Q: What does BLYP give for Ir₂CuAl (P4mm, no. 99)?
A: The DOS near EF (about ±0.2 eV) is 0.846 states/eV per atom and the Fermi velocity averaged over the Fermi surface is 3.246 10⁵ m/s.